First-principles data

Task: estimate the r²SCAN+rVV10 with HSE06 band edges result for Cu on the Zn site in AgCuSnTe$_{4}$Zn (space group I-4).
Answer: transition level above valence band (0/-1) 0.06 eV and transition level below conduction band (0/-1) 0.38 eV